Q: What does r²SCAN+rVV10 give for MnTe₆Ti₂ [P3̄m1]?
A: The calculated band gap is 0.00 eV.

Q: What does r2SCAN give for Bi₂CaPd₅ [I4/mmm]?
A: The states at the Fermi level is 0.45 per eV per atom.

Q: What does r²SCAN + spin-orbit coupling give for Rb3CeAc3O8 [R-3m]?
A: The valence spin splitting is 0.00 meV, the valence spin splitting coefficient α is 0.00 eV Å, the conduction spin splitting is 0.00 meV and the conduction spin splitting coefficient α is 0.00 eV Å.

Task: estimate the r2SCAN result for AmEu₂O₆Ta [P2₁/c].
Answer: electron mass (along b) 14 m_e, electron mass (at 11° from a) 15 m_e and electron mass (at 11° from the normal to the ab plane) 22 m_e

Q: What does r2SCAN give for Li₃O₆Rh₂Sc [C2/m]?
A: The nearest neighbours (Li–O) is 2.02 Å, the nearest neighbours (Rh–O) is 2.05 Å and the nearest neighbours (Sc–O) is 2.10 Å.

Task: estimate the r2SCAN result for Ba₂PtSn₂ [C2/m].
Answer: reflectance (450 nm) 44 %, reflectance (550 nm) 40 %, reflectance (633 nm) 40 % and reflectance (650 nm) 40 %

Q: What does r²SCAN+rVV10 give for Br₄CuPd [C2/m]?
A: The electron density of states mass is 8.3 m_e, the effective density of conduction states at 300 K is 6e+20 per cm³, the distance to the next conduction band of its spin is 0.02 eV, the hole mass is 1.7 m_e, the hole density of states mass is 2.1 m_e and the effective density of valence states at 300 K is 7.4e+19 per cm³.

Task: estimate the r2SCAN result for Au₂LaZn₄ [P4₂/mnm].
Answer: plasma frequency 3.98 eV, rms Fermi velocity 6.22 ×10⁵ m/s, resistivity times mean free path 21.2 ×10⁻¹⁶ Ω m², lowest plasma frequency 3.64 eV, highest plasma frequency 4.60 eV and resistivity times mean free path along best axis 18.2 ×10⁻¹⁶ Ω m²

Q: What does r2SCAN give for CoY₂ [C2/m]?
A: The states at the Fermi level is 0.72 per eV per atom.

Q: What does r²SCAN+rVV10 give for CsFe₂S₃ [Cmcm]?
A: The elastic constant (C44) is 10.8 GPa, the elastic constant (C55) is 24.6 GPa and the elastic constant (C66) is 10.4 GPa.

Q: What does HSE06 give for Tl₂Zn(H₂P₂O₇)₂·2H₂O [P1̄]?
A: The calculated least direct gap is 6.43 eV, the calculated band gap with spin-orbit coupling is 6.07 eV and the calculated least direct gap with spin-orbit coupling is 6.12 eV.

Task: estimate the r²SCAN+rVV10 result for Cu₂MnTe₄Zn [I4̄2m] (remark: metallic, and in good metals electrons carry most of the heat).
Answer: bulk over shear modulus 5.43, longitudinal sound speed 3.35 km/s, transverse sound speed 1.29 km/s, mean sound speed 1.46 km/s, Debye temperature 145 K and minimum lattice thermal conductivity 0.37 W/(m K)

Task: estimate the r2SCAN result for Ca₂Ga₃Ir₂Zn [Cm].
Answer: nearest neighbours (Ir–Ga) 2.52 Å, nearest neighbours (Ir–Zn) 2.57 Å and nearest neighbours (Ca–Ir) 2.90 Å

Q: What does r²SCAN+rVV10 give for I₃Se [C2/m]?
A: The mean Bader basin volume (Se) is 26.5 Å³ and the mean Bader basin volume (I) is 43.3 Å³.

Q: What does r2SCAN give for Bi₃Ca₅O₁₂ [P6̄2m]?
A: The elastic constant (C11) is 170 GPa, the elastic constant (C12) is 68.1 GPa, the elastic constant (C13) is 63.2 GPa, the elastic constant (C33) is 238 GPa and the elastic constant (C44) is 57.6 GPa.

Q: What does r2SCAN give for AcS₃Yb [Cmcm]?
A: The calculated band gap is 0.05 eV.

Task: estimate the r²SCAN+U result for CuF₆LiPd [Pc].
Answer: calculated least direct gap 1.33 eV

Task: estimate the r²SCAN+U result for DyFeGe2O7 [C2/m] (remark: 4f levels left out).
Answer: calculated least direct gap 3.08 eV

Task: estimate the r2SCAN result for ClO₃SeSm [Pnma].
Answer: mean Bader basin volume (Sm) 15.8 Å³, mean Bader basin volume (Se) 16.9 Å³, mean Bader basin volume (Cl) 34.9 Å³ and mean Bader basin volume (O) 16.6 Å³

Task: estimate the r²SCAN+rVV10 result for Ca₂CeSe₆Tl₃ [C2/m].
Answer: states at the Fermi level per eV per atom of its element (Tl 6s) 0.47, states at the Fermi level per eV per atom of its element (Tl 6p) 0.016, states at the Fermi level per eV per atom of its element (Ca 3d) 0.13, states at the Fermi level per eV per atom of its element (Ce 5d) 0.17, states at the Fermi level per eV per atom of its element (Ce 4f) 1.04 and states at the Fermi level per eV per atom of its element (Se 4p) 0.54

Q: What does r2SCAN give for Fe₃Ga₂Y [P6/mmm]?
A: The colour CIELAB (L*) is 78, the colour CIELAB (a*) is -1, the colour CIELAB (b*) is 5 and the colour CIELAB (C*) is 5.

Task: estimate the r²SCAN+U result for AsBrO₂V [P2₁/m].
Answer: distance to the next valence band of its spin 0.12 eV

Task: estimate the r²SCAN+rVV10 result for Ag₃CrSe₄ [P4̄3m] (remark: metallic, and in good metals electrons carry most of the heat).
Answer: bulk over shear modulus 5.31, longitudinal sound speed 2.37 km/s, transverse sound speed 0.92 km/s, mean sound speed 1.04 km/s, Debye temperature 101 K and minimum lattice thermal conductivity 0.25 W/(m K)

Task: estimate the r2SCAN result for CuAuSb2 [Amm2].
Answer: elastic constant (C11) 120 GPa, elastic constant (C12) 72.2 GPa, elastic constant (C13) 39.1 GPa, elastic constant (C22) 108 GPa, elastic constant (C23) 60.0 GPa and elastic constant (C33) 72.6 GPa